Calculated properties

DFT (LDA) gives Au4InBi in R3, No. 146 (uniaxial ε_[0001] = +3%, ε⊥ = 0) a lowest optical phonon frequency at Γ (imaginary shown as negative) of -27.14 cm^-1. GFN1-xTB (tight binding) predicts that Mo2SSe3 in P3m1, No. 156 (uniaxial ε_[0001] = +3.6%, ε⊥ = 0) (remark: doubtful: it relaxed to a cell whose proportions differ from the given one's by over 8%) has a hole eff. mass (directional harmonic avg.) of 1.712 m0, an elastic strain energy of 4.724 meV/atom and a uniaxial stress σ (positive in tension) of 1.881 GPa. WC gives M-type lutetium orthotantalate in C2/c, No. 15 an E − E(P-4m2) of -159.2 meV/atom. DFT-PBE gives Mo4Te7S in Cm, No. 8 (remark: doubtful: it includes the strain energy of another functional's geometry) a formation energy of -0.34 eV atom⁻¹. DFT-PBE predicts that a two-dimensional (2D) nanosheet of HfZrSeS3O2 (+1% in-plane biaxial strain) has a hole eff. mass (directional harmonic avg.) of 0.410 m0, an elastic strain energy of 1.591 meV/atom and an average in-plane stress σ2D (+ tensile, − compressive) of 1.226 N/m. AM05 gives Pt2NiPdGe2Si2 in Pm, No. 6 (under +2.25% shear between [100] and [001]) a mean density of states in a window of roughly ±0.2 eV centred on EF of 0.292 states/eV per atom. PBE+U predicts that Sr2Co2Zn5F18 in P-1, No. 2 has a lattice constant a of 6.899 Å, a lattice parameter b of 7.383 Å and a c of 7.657 Å. PET-OMat-S (machine-learned potential) gives Sn2PbSeTe2 in P21/m, No. 11 a G_Hill of 20.39 GPa and a Hill Young's modulus EH of 52.12 GPa. revTPSS gives Ti4Nb3Al9 in P4/mmm, No. 123 (under biaxial strain of -2% in the (001) plane) an atomic volume of 15.7 Å³ per atom. PET-OMAD-S (machine-learned potential) gives Hf2NbCN2 in Imm2, No. 44 an atomic volume of 11.3 Å³ per atom. r2SCAN+D3(BJ) gives Ge3S2Se4 in P-3m1, No. 164 a mean density of states in a window of roughly ±0.2 eV centred on EF of 0.130 states/eV per atom. DFT-PBEsol gives PtPdSi2 in P21/m, No. 11 (uniaxial ε_[100] = -1.5%, ε⊥ = 0) a mean density of states in a window of roughly ±0.2 eV centred on EF of 0.234 states/eV per atom, an elastic strain energy of 3.476 meV/atom and a uniaxial stress σ (positive in tension) of -4.569 GPa.